DFT results

| compound | symmetry | theory | formation energy per atom [eV atom⁻¹] | lab value |
|---|---|---|---|---|
| Sn4Se4I | I4/m | r²SCAN+rVV10 | -0.43 | - |
| Os2MnZr3 | P4/mmm | DFT-r2SCAN | -0.41 | - |
| Ti5Mn3Li4O16 | Cm | r²SCAN+U | -2.77 | - |
| HfBa2O4 | I4/mmm | B3LYP | -3.40 | - |
| trigonal potassium germanium fluoride | - | DFT-r2SCAN | -3.00 | formation enthalpy = -2603 kJ/mol, or -2.998 eV/atom (298 K) |
| Lu2CaO4 | Fd-3m | DFT-HSE06 | -3.46 | - |
| Ta3Se | P4/nmm | r²SCAN+rVV10 | -0.41 | - |
| AlReGe | I4mm | r²SCAN+rVV10 | -0.27 | - |
| Al2S3 | P-3m1 | HSE06+D3 | -1.19 | Al2S3 (P61): formation enthalpy = -172.9 kcal/mol (298 K, combustion microbomb calorimetry) |
| NiLiC3O6 | P-31m | r²SCAN+U | -1.44 | - |
| ScGaN2 | Pna21 | DFT-HSE06 | -1.13 | - |
| PbMgAc | I4/mmm | DFT-PBEsol | -0.45 | - |
| AgLi5 | C2/m | DFT-PBEsol | -0.09 | - |
| Sn3Au2Ba3 | Cmcm | DFT-PBEsol | -0.70 | - |
| SrAl9ZrO18B | P6_3/m | DFT-r2SCAN | -3.32 | - |
| Ho3Pt | Pnma | DFT-r2SCAN | -0.81 | - |
| CaAl2O4 (calcium monoaluminate) | P2_1/c | HSEsol | -3.23 | formation enthalpy = -560 kcal/mol (298 K) |
| PtLi2O2 | Immm | HSE06+D3 | -1.46 | - |
| Mg2Al2Se5 | P-3m1 | rev-vdW-DF2 | -1.05 | - |
| ZnCd2Te3 | Imm2 | r²SCAN+rVV10 | -0.52 | - |
| Fe3AlSi2 | P-3m1 | DFT-r2SCAN | -0.28 | - |
| Bi2CoLa4 | I4/mmm | r²SCAN+rVV10 | -0.78 | - |
| GaCu2Ca2 | Immm | DFT-r2SCAN | -0.30 | - |
| Ti2Sc2O7 | C2/m | r²SCAN+rVV10 | -3.60 | - |
| MnBaTeO6 | P312 | DFT-r2SCAN | -2.06 | - |
| tapiolite-(Mn) (manganese(II) tantalate) | - | r²SCAN+U | -2.99 | - |
| In3Hg2Ag3Te8 | P-4 | r²SCAN+rVV10 | -0.28 | - |
| ZrCaTeO6 | P312 | DFT-r2SCAN | -2.51 | - |
| IrNiB | P2_1/m | DFT-r2SCAN | -0.19 | - |
| Th2N2S | P-3m1 | DFT-r2SCAN | -2.27 | - |
| CdInSbS | R3m | r²SCAN+rVV10 | -0.42 | - |
| matlockite-type lead bromide fluoride | - | DFT-r2SCAN | -1.86 | - |